DFT results

hexagonal La2O3 (space group P-3m1), interstitial O by HSE06 (remark: the host may rearrange around O_i(+2)) -> net magnetic moment of the defect with charge +2 0 μB
Si, defect pair of a substitutional Ga dopant and a single vacancy by HSE06 -> net magnetic moment of the defect with charge +1 0 μB, net magnetic moment of the defect with charge 0 1 μB, net magnetic moment of the defect with charge -1 2 μB
ZnO (zinc oxide), defect pair of substitutional Na on the Zn site and a Zn interstitial by HSE06 (remark: Na_Zn–Zn_i(+1) has rearranged away from the named sites) -> net magnetic moment of the defect with charge +1 0 μB
o-HfO2 (space group Pca2_1, No. 29), defect pair of substitutional Al on the Hf site and substitutional La on the Hf site by HSE06 (remark: the host may rearrange around Al_Hf–La_Hf(0)) -> net magnetic moment of the defect with charge 0 0 μB